Calculated properties

With LAK on r2SCAN geometries, we obtain for an O atom (bonded to 1 In and 2 Ga; to 1 In, 2 Ga and 1 Zn without the defect; 2.82 Å from the defect) at an O vacancy holding two H (charge 0; as two H on metals; the missing O was bonded to 1 In, 1 Ga and 2 Zn; nearest metals Ga at 1.9 Å, Zn at 2.1 Å, Zn at 3.1 Å, In at 3.3 Å and In at 3.4 Å) in non-crystalline InGaZnO$_4$ formed by cooling at 270 kelvin per picosecond (remark: such values missed their lab check; a learned potential made the glass; includes a lasting rearrangement of the glass) a quadrupole coupling C_Q of ¹⁷O of 3.86 MHz.